At the rev-vdW-DF2 level, the reaction ZrCpCl* → Zr(Cp)* + Cl* on Si-terminated ZrSi2(021) (axes c < a < b) shows a Zr-Cl distance in the transition state (breaking bond) of 3.35 Å, a magnitude of the transition state's imaginary frequency (rigid slab) of 66 cm-1, a net Bader charge on the adsorbate in the transition state of 0.32 e and a zero-point correction to the forward barrier of -0.02 eV.